1. SnGeSe2 (R-3m), +1.5% uniaxial strain along [1-100]: PET-OMAD-S (machine-learned potential) mean atomic volume 23.9 Å^3/atom